With RPBE, we obtain for the (1 1 0) surface plane of ordered In0.5Ga0.5N in I-42d, no. 122 (6.8 Å slab) a conduction band minimum below the vacuum level of 4.19 eV.
Calculations on the (1 0 0) surface plane of B19 PdTi in Pmma, no. 51 (11.5 Å slab) with r²SCAN yield a workfunction of 4.16 eV.
Calculations on the (0 1 0) surface plane of Zn2CdMgO4 in Amm2, no. 38 (12.0 Å slab) with LDA yield a workfunction of 5.74 eV.
With PBE, we obtain for the (1 1 0) surface plane of B1 ScN (6.4 Å slab) an IP of 3.50 eV.